| compound | case | theory | remark | result |
|---|---|---|---|---|
| amorphous SiO2 with 4.1 OH per nm² | MoF6 adsorbed on a full inhibitor layer of trimethoxy(propyl)silane (bound by Si(nPr)(OMe)3 + H* → SiC5H13O2* + CH4O; 2.8 per nm²), less one molecule per cell,, 1.45 nm² cell | transition-state theory on HSE06-D3(BJ)//r2SCAN+rVV10 | not checked against measurements; one patch of a glass that a learned potential made; the slab has a lower form; with estimated vibrations | Arrhenius activation energy of molecular desorption at 400 °C 0.39 eV; decadic logarithm of the molecular desorption rate constant in s⁻¹ at 250 °C 11.5; decadic logarithm of the molecular desorption rate constant in s⁻¹ at 400 °C 12.4; decadic logarithm of the molecular desorption rate constant in s⁻¹ at 550 °C 12.9 |
| isolated neutral S–K atom pair | lowest-energy electronic solution found, vs. two non-interacting atoms | scalar-relativistic PBE0 | not checked against measurements | interaction potential at an internuclear distance of 0.45 Å 969.4 eV; interaction potential at an internuclear distance of 0.5 Å 729.0 eV; interaction potential at an internuclear distance of 0.6 Å 444.8 eV; interaction potential at an internuclear distance of 0.7 Å 293.4 eV; interaction potential at an internuclear distance of 0.8 Å 198.4 eV; interaction potential at an internuclear distance of 0.9 Å 129.7 eV |
| amorphous HfO2 between Ti3AlC(001) electrodes | Ti atom (bonded to 2 O at 2.02 to 2.54 Å, 1 C at 2.14 Å and 3 Al at 2.76 to 3.12 Å; in the electrode's outer plane) in a stack | LAK ΔSCF on r2SCAN geometries | atoms' shifts narrowly missed their lab check; one small model of the interface; the stack's own moments are left out | Ti 2p3/2 core-level binding energy referenced to EF and calibrated against one experimental peak 454.85 eV; relative Ti 2p binding energy (mean line inside the electrode set to zero) 0.68 eV |
| clean (100) surface of TiN | HCOOH adsorbed, surface cell area 1.16 nm² | r2SCAN+rVV10 | - | minimum interatomic distance between O of the adsorbed molecule and Ti of the substrate surface 2.18 angstrom; minimum interatomic distance between H of the adsorbed molecule and N of the substrate surface 1.50 angstrom; max. Δd/d0 of the molecule's O-H bonds on adsorption 12 %; net Bader charge on the adsorbed molecule -0.13 e |
| amorphous ternary oxide containing indium and gallium in a mole ratio of 3 to 1 | Ga atom (with a share of the trapped electrons; neighbours O at 1.84, 1.90 and 1.99 Å; nearest metal In at 2.82 Å; 1.6 Å from the defect) at an O vacancy holding one H (charge -1; as H on metal; the missing O was bonded to 4 In; nearest metals Ga at 1.6 Å, In at 2.2 Å, In at 2.3 Å, In at 2.6 Å and In at 3.7 Å) | HSE06 ΔSCF on r2SCAN geometries | not checked against measurements; a learned potential made the glass; it may ionize in a larger cell; metals trap two of the electrons, and in HSE06 such forms are almost never as stable as charge +1; without the cell's charged background, about 0.2 eV higher per unit of positive charge | ΔEB(Ga 2p) with respect to the pristine-film Ga average -0.56 eV |
| adsorbate-free TiN(100) paired with non-crystalline Al₂O₃ bearing 7.2 OH per square nanometre | initial uptake of WF6 with no inhibitor, P_prec = 10 Pa | transition-state theory on optB88-vdW//r2SCAN+rVV10 (no better than guessing on published processes) | r2SCAN+rVV10 missed its lab check on sticking probabilities; first steps on ideal surfaces, not a film's selectivity; one patch of a glass that a learned potential made; the limits are for a further step that takes 1 s or no time; the slab has a lower form; this approach missed its lab check on selectivity; uptake on Al2O3 may be too high; uptake on TiN(100) may be too high | lower-bound estimate of the decadic logarithm of the uptake-rate ratio of TiN(100) to Al₂O₃ at 550 °C 0.0; log10 of the TiN(100)/Al₂O₃ uptake rate ratio, upper limit, at 550 °C 1.3 |
| H adsorbed on clean Al(111), coverage 29.0 nm⁻² | 0.83 nm² supercell | rev-vdW-DF2//r2SCAN+rVV10 | a rebuilt layer, which a real surface needn't reach; r2SCAN+rVV10 missed its lab check on level shifts | work function 4.15 eV; ΔWF vs. unmodified surface -0.09 eV |
| Si | complex of the H interstitial and substitutional Ag, charge +1, spin 1/2, about C1 symmetry, nucleus: Si with 3 Si at 2.32 to 2.35 Å and 1 Ag at 2.52 Å, with the most spin | PBEsol on HSE06 geometries | - | Voronoi atomic spin population ρ 0.214 electrons |